Simulation summary

1. Pb2FeBiO6 (space group Fm-3m, no. 225): MS-B86bl density of states within about 0.2 eV of the Fermi level 0.119 states/eV per atom, spin polarisation near the Fermi level -73.67 %, largest spin moment on one atom 2.549 μB
2. CoAu3Sn4 (space group P-3m1, no. 164): DFT (PBEsol) density of states within about 0.2 eV of the Fermi level 0.439 states/eV per atom
3. BaLuCuFeO5 (space group P4mm), -0.75% uniaxial strain along [110]: MS-PBEl (remark: not the ground state) density of states within about 0.2 eV of the Fermi level 0.125 states/eV per atom, spin polarisation near the Fermi level 15.48 %, largest spin moment on one atom 3.968 μB
4. Au7Co (space group Fm-3m, no. 225): LDA (VWN) (remark: not the ground state) density of states within about 0.2 eV of the Fermi level 1.170 states/eV per atom, spin polarisation near the Fermi level -69.60 %, largest spin moment on one atom 1.746 μB